RPBE run on Cu/Cu(111), single adatom at an A-type step with alternating Cu and Bi edge atoms (remark: the same calculation in r2SCAN+rVV10 missed its lab check on barriers; the adatom is metastable, as it's lower once it enters or rearranges the surface; the added element's arrangement is assumed) finished: terrace hopping barrier, upper terrace = 0.070 eV, Ed for hopping along the lower side of the step edge = 0.206 eV, step-down diffusion barrier via the hopping mechanism, relative to the upper-edge site = 0.702 eV, Schwoebel barrier for hopping over the step edge (descent saddle less terrace saddle) = 0.632 eV, step-edge exchange barrier for downward transport, referenced to the adatom at the upper edge = 0.386 eV, Ehrlich–Schwöbel barrier via atomic exchange (saddle-point energy at the step minus that on the terrace) = 0.317 eV
RPBE run on isolated Ir adatom at an Al-alloyed B-type step edge on Ir(111) (Al in alternate edge sites) (remark: the same calculation in r2SCAN+rVV10 missed its lab check on barriers; the adatom is metastable, as it's lower once it enters or rearranges the surface; the added element's arrangement is assumed) finished: terrace hopping barrier, upper terrace = 0.304 eV, Ed for hopping along the lower side of the step edge = 0.782 eV, step-down diffusion barrier via the hopping mechanism, relative to the upper-edge site = 0.707 eV, Schwoebel barrier for hopping over the step edge (descent saddle less terrace saddle) = -0.118 eV, step-edge exchange barrier for downward transport, referenced to the adatom at the upper edge = 0.198 eV, Ehrlich–Schwöbel barrier via atomic exchange (saddle-point energy at the step minus that on the terrace) = -0.627 eV
PBEsol run on lone Ru adatom on stepped Rh(111) at the B step (triangular microfacet) (remark: the same calculation in r2SCAN+rVV10 missed its lab check on barriers; the adatom is metastable, as it's lower once it enters or rearranges the surface; functionals disagree on its spin) finished: terrace hopping barrier, upper terrace = 0.251 eV, Ed for hopping along the lower side of the step edge = 0.642 eV, step-down diffusion barrier via the hopping mechanism, relative to the upper-edge site = 0.421 eV, Schwoebel barrier for hopping over the step edge (descent saddle less terrace saddle) = 0.485 eV, step-edge exchange barrier for downward transport, referenced to the adatom at the upper edge = 0.088 eV, Ehrlich–Schwöbel barrier via atomic exchange (saddle-point energy at the step minus that on the terrace) = 0.151 eV
r²SCAN+rVV10 run on single Ru adatom at a square-microfacet (A-type) step on Ru(0001) with Zn occupying every third site along its edge (remark: this method missed its lab check on barriers; the adatom is metastable, as it's lower once it enters or rearranges the surface; the slab's magnetism may be an artefact; the added element's arrangement is assumed) finished: terrace hopping barrier, upper terrace = 0.623 eV, Ed for hopping along the lower side of the step edge = 1.372 eV, step-down diffusion barrier via the hopping mechanism, relative to the upper-edge site = 0.863 eV, Schwoebel barrier for hopping over the step edge (descent saddle less terrace saddle) = 0.564 eV, step-edge exchange barrier for downward transport, referenced to the adatom at the upper edge = 0.446 eV, Ehrlich–Schwöbel barrier via atomic exchange (saddle-point energy at the step minus that on the terrace) = 0.146 eV